First-principles data

Within HSE06, Ge incorporated on the As sublattice (site 2 of 3) in Al₇As₅Sb₂ [Imm2, No. 44] (20% Ge doping) is found to have a calculated energy of the lowest unoccupied state relative to the highest occupied state of 0.000 eV. Rb incorporated on the Ba sublattice in La₂BaS₄ [I4̄2d, No. 122] (substituted fraction x = 1/4) was studied in DSH, where its calculated energy of the lowest unoccupied state relative to the highest occupied state equals 0.000 eV, its net spin magnetisation per cell equals 1 μ_B and its largest on-site spin moment equals 0.132 μ_B.